DFT results

the reaction MoCp2* + H* → Mo(Cp)* + CpH* on Mo(321) was studied in RPBE//rev-vdW-DF2 (remark: this method puts whole depositions too far uphill), where its reaction energy (each species adsorbed separately) equals 0.46 eV.
Within r2SCAN+rVV10, the reaction MoO2Cl2 → MoOCl2* + O* at a full inhibitor layer of 3-hexyne (bound by hexyne → C6H9* + ½ H2; 3.2 per nm²) on clean (0001) surface of ruthenium (1.57 nm² cell) (remark: not checked against measurements; the inhibitors move aside, over an unknown barrier) is found to have a reaction energy (from the separated reactants to the adsorbed products) of -0.93 eV.